DFT results

orthorhombic Al5Sb3Te3 [Pmm2, orthorhombic], neutral aluminum vacancy defect (VAl) (next to 4 Sb), 44 atoms per supercell, pure elements as reference / PBEsol (remark: doubtful) / formation enthalpy 2.19 eV
hexagonal La-Au-Bi compound LaAuBi [P63/mmc, hexagonal], indium substitutional on gold (InAu), site fraction 1/12 / r2SCAN / unit-cell parameter a 4.829 Å / lattice constant c 17.18 Å / ⟨d⟩ from the doped site to its 7 NNs 3.142 Å / relative change in volume per atom 0.952 %
Rh6PtGa [C2/m] / vdW-DF3-opt2 / average DOS within approximately ±0.4 eV of the Fermi level 1.237 states/eV per atom
hexagonal HfRh6Si4 (hafnium rhodium silicide) [P-6m2, hexagonal], neutral silicon vacancy defect (VSi) (9-fold site), 33 atoms per supercell / optB86b-vdW / average DOS within approximately ±0.4 eV of the Fermi level 0.469 states/eV per atom
trigonal Al4SeS3Cl4 [P3m1, trigonal] / rev-vdW-DF2 / elastic tensor component C33 30.87 GPa / elastic tensor component C44 5.25 GPa / frequency of the highest optical mode at Γ in the computed cell 561.1 cm⁻¹ / alloy formation enthalpy from the P3m1 parent compounds AlSCl and AlSeCl 2.188 meV atom⁻¹ / Poisson's ratio (Voigt–Reuss–Hill average) 0.271
BaCO3 [Ama2] / RS-DDH / theoretical largest energy gap near the Fermi level 7.996 eV / theoretical electronic gap between occupied and empty levels 7.996 eV
rhombohedral Zn3Al2Te6 (zinc aluminum telluride) [R3, rhombohedral], neutral tellurium vacancy defect (VTe) (site 3 of 4), 33 atoms per supercell, pure elements as reference / MACE-MPA-0 (machine-learned potential) / formation enthalpy 2.83 eV
hexagonal Co-Sn compound CoSn (10-10) [P63/mmc, hexagonal], t_film = 13.3 Å / r2SCAN / E_surf 1.37 J/m²
tetragonal Ca-Mg-Y compound Ca5Mg4Y [P4/mmm, tetragonal] / r2SCAN+SOC / average DOS within approximately ±0.2 eV of the Fermi level 1.031 states/eV per atom
trigonal LiLuTe2 (lithium lutetium telluride) [P-3m1, trigonal], (11-20) surface plane, t_film = 6.3 Å / r2SCAN+D3(BJ)-ATM / theoretical E_gap 1.67 eV
rhombohedral BeCd2Zn5Te8 (beryllium cadmium zinc telluride) [R3m, rhombohedral], neutral tellurium-on-cadmium antisite defect (TeCd) (site 2 of 2), 48 atoms per supercell / M11 / theoretical largest energy gap near the Fermi level 4.899 eV / theoretical electronic gap between occupied and empty levels 4.899 eV / net spin magnetization integrated over the cell 2 Bohr magnetons / largest atomic spin magnetic moment 0.775 Bohr magnetons
monoclinic Ni-Ag-Sn-Pb compound Ni6Ag2SnPb11 [Pm, monoclinic] / HISS / average DOS within approximately ±0.4 eV of the Fermi level 0.361 states/eV per atom
tetragonal Ti-Mo-Ni compound Ti2MoNi [P4/mmm, tetragonal] / HSE06 (remark: doubtful: it includes the strain energy of another functional's geometry) / enthalpy of formation -0.24 eV per atom
monoclinic Co-Ga compound Co3Ga4 [C2/m, monoclinic] / HSE06 / average DOS within approximately ±0.4 eV of the Fermi level 0.466 states/eV per atom
monoclinic Sr2LaTaO6 (strontium lanthanum tantalum oxide) [P21/c, monoclinic], neutral strontium vacancy defect (VSr), 40 atoms per supercell / HSE06 (remark: doubtful: two programs disagree under PBEsol) / theoretical largest energy gap near the Fermi level 2.892 eV / largest atomic spin magnetic moment 0.682 Bohr magnetons
rhombohedral Sn3Ge2SiN8 [R3m, rhombohedral], carbon substitutional on nitrogen (CN) (site 1 of 4), site fraction 1/32 / r2SCAN / unit-cell parameter a 6.057 Å / lattice constant c 14.88 Å / average distance from the dopant atom to the nearest neighboring atom 1.855 Å / relative change in volume per atom 0.504 %
TlSe-type KInS2 [I4/mcm, tetragonal] / PBEsol+D3 / electron effective mass 0.26 m₀
SrHOI [P63mc], (11-20) surface, 4.2 Å film / HSE06 / theoretical lowest direct band-gap energy E_dir 5.023 eV
monoclinic Sn2PtS4Se2 [Cm, monoclinic] / r2SCAN+D3(BJ) / enthalpy of formation -0.53 eV per atom
hexagonal Fe2Ge (iron germanide) [P-62m, hexagonal] / r2SCAN / unit-cell parameter a 6.521 Å / lattice constant c 3.054 Å / mass density 8.164 g/cm^3 / mean nearest-neighbor separation 2.417 Å / shortest nearest-neighbor distance 2.344 Å
α-Bi2Se3, nickel substitutional on bismuth (NiBi), site fraction 1/14 / r2SCAN+rVV10 / unit-cell parameter a 4.100 Å / lattice constant c 29.00 Å / ⟨d⟩ from the doped site to its 6 NNs 2.638 Å / relative change in volume per atom -3.072 %
orthorhombic Ru-Ni-Al compound RuNiAl (001) [Cmcm, orthorhombic], t_film = 7.5 Å / PBEsol / average DOS within approximately ±0.2 eV of the Fermi level 1.014 states/eV per atom
trigonal CsSrBiBr6 (cesium strontium bismuth bromide) [P312, trigonal], (11-20) surface plane, t_film = 7.6 Å / HISS / EA 2.59 eV
Ba3SiO5 [I4/mcm], Na substituting for Si, 1 in 4 / PBEsol / ΔE_sub 11.23 eV
cubic Ir-Rh-Al compound IrRhAl2 [Fm-3m, cubic] / r2SCAN+SOC / enthalpy of formation -1.09 eV per atom
tetragonal CdHg2ZnTe4 (cadmium mercury zinc telluride) [P-42m, tetragonal], neutral cadmium vacancy defect (VCd), 32 atoms per supercell, pure elements as reference / MACE-MPA-0 (machine-learned potential) / formation enthalpy 1.25 eV
tetragonal Al3AsSb2 (100) [I-4m2, tetragonal], t_film = 8.5 Å / HSE06 / ionisation energy 5.32 eV
Ti3Sb [Pm-3m], (111) surface, 4.7 Å film / HSE06 (remark: doubtful: it includes the strain energy of another functional's geometry) / E_surf 1.51 J/m²
PbCdS2 [P1], Al substituting for Cd (site 3 of 3), 1 in 6 / LDA (remark: doubtful: it includes the strain energy of another functional's geometry) / ΔE_sub -0.46 eV
monoclinic Pt4S2Se3Te3 [Pm, monoclinic] / rev-vdW-DF2 (remark: doubtful: it includes the strain energy of another functional's geometry) / enthalpy of formation -0.33 eV per atom
SbSeCl [P3m1], sheet, 3 layers / HSE12 / theoretical E_gap 0.43 eV
rhombohedral Mo2C (molybdenum carbide) [R-3m, rhombohedral], (11-20) surface plane, t_film = 10.4 Å / PBEsol / theoretical E_gap 0.00 eV [measured: bulk Mo2C (phase not stated): band gap = 0 eV (a metal, no gap)]